Simulation summary

With DFT-r2SCAN, we obtain for MnTiSi (#189) a maximum local magnetic moment of 3.09 μ_B, a J_s of 0.67 T, an absolute value of the spin polarization at E_F of 32 % and a lowest energy among non-FM spin configurations, referenced to FM of 82 meV per magnetic atom.

With a hydrogen-like model (on r²SCAN's band mass), we obtain for a H interstitial defect (Hᵢ) in YAsP₄ (#11) (remark: a hydrogen-like estimate) a donor transition level below the conduction band minimum of 0.04 eV and a deepest defect energy level (above the VBM or below the CBM, whichever is closer) of 0.04 eV.

Calculations on Mo₄TiHf₁₂Sc₇N₂₄ (#5) with DFT-r2SCAN yield a ΔH_f of -1.81 eV per atom.

With DFT-r2SCAN, we obtain for Ba₂AlTaO₆ (barium aluminum tantalate) (#166) a volume of 13.4 Å3/atom.